First-principles data

At the r2SCAN+rVV10 level, the reaction Zr-O-H* + Hf(NMe2)4 → Zr-O-Hf(NMe2)3* + HNMe2 (next cycle's ligand exchange; following O-H* + ZrCl4 → O-ZrCl3* + HCl and then O-ZrCl3* + H2O → O-ZrCl2(OH)* + HCl and then O-ZrCl2(OH)* + H2O → O-ZrCl(OH)2* + HCl and then O-ZrCl(OH)2* + H2O → O-Zr(OH)3* + HCl; the grafted Zr is bonded to one O and one OH of the surface) on low-cristobalite SiO2(101) with 4.9 single silanol groups per square nanometre (cell cross-section 1.63 nm² parallel to the surface) shows a H-N distance at the transition state (a bond that the reaction forms) of 1.53 Å, a Hf-O distance at the transition state (a bond that the reaction forms) of 2.27 Å, a O-H distance at the transition state (a bond that the reaction breaks) of 1.07 Å, a Hf-N distance at the transition state (a bond that the reaction breaks) of 2.17 Å and a lower bound on the transition state's imaginary frequency of 189 cm-1. According to r²SCAN, a suspended 0.65 nm diameter [10-10]-oriented nanowire of WC [P-6m2, #187] (16-atom W8C8 repeat unit) (remark: not checked against measurements; magnetic here, unlike the bulk, perhaps spuriously) has an excess energy over the bulk crystal (0 K) of 1.667 eV/atom and an excess energy per nominal surface area (0 K) of 4.15 J/m².